Computed values

[PBEsol on r²SCAN+rVV10 geometries] Mg-doped anatase TiO2 with 1 Mg substituting for Ti and 1 oxygen vacancy per 8 formula units, lowest in energy of the configurations sampled, Cm structure relaxed to zero stress, undistorted anatase axes a ≤ b (remark: not checked against measurements; the anatase cell is probably only metastable): avg. O Born effective charge (BEC, aa component) = -3.06 e, mean O BEC along b = -2.62 e, site-averaged BEC of O along c = -2.74 e
[PBEsol on r²SCAN+rVV10 geometries] anatase TiO2 with 2 Nd for Ti and 1 O vacancy in 16 formula units, lowest arrangement found, stress-free, space group P1, the ideal anatase cell's axes a ≤ b (remark: not checked against measurements): avg. O Born effective charge (BEC, aa component) = -2.87 e, mean O BEC along b = -3.05 e, site-averaged BEC of O along c = -2.66 e